Simulation summary

Crystal; Symmetry; System; Functional; Remark; Result
HfO2; Pca21; N on O's site next to Sc on Hf's site, charge +3, spin 1/2, on the O site with 3 Hf at a mean 2.10 Å, about C1 symmetry, nucleus: Hf with 7 O at 2.08 to 2.30 Å, 3.05 Å from the atom with the most spin; PBEsol on HSE06 geometries; "the electron may be partly the host's own; the isotropic part lacks core polarization"; "A_iso(¹⁷⁷Hf) 30.1 MHz; ¹⁷⁷Hf dipolar HFC A_dip (A∥ = A_iso + 2A_dip) 3.85 MHz"
WSi2N4 homobilayer, layers parallel, sliding from AbBcBbA BcCaCcB into AbBcBbA CaAbAaC stacking; -; under -2% biaxial strain, stacking listed bottom to top, anions in uppercase; HSE06-D3(BJ) on r2SCAN+rVV10 geometries; not checked against measurements; "shift in the vacuum electrostatic potential step, Δ(V_above − V_below) -204.7 mV; switchable vertical polarization in 2D (half the absolute difference in areal dipole density between the two states) 0.906 pC/m"
cubic Ir; No. 225; complex of substitutional Cu_Ir with off-centre O_Ir, 108-site cell, d_pair = 1.92 Å, site-to-site distance 2.72 Å, 2 host neighbors in common, CN(O–Ir) = 2; r²SCAN; "this method missed its lab check on indium's pairs in Cu and Ag; may include binding to the vacancy beside O"; binding energy (positive for attraction) 0.229 eV
vacant oxygen site near the boundary between the Al2O3 overlayer and arsenic-terminated In0.5Ga0.5As(001); -; 3.6 Å into the amorphous Al2O3 from interface 2, the lower As-terminated (001) face of In0.5Ga0.5As against Al2O3, at a site bonded to 3 Al; HSE06; "one site in one model; shallow levels aren't counted; includes a wider rearrangement of the stack; a lower structure may be missing"; q (E_VBM ≤ EF ≤ E_CBM, In0.5Ga0.5As) 2 e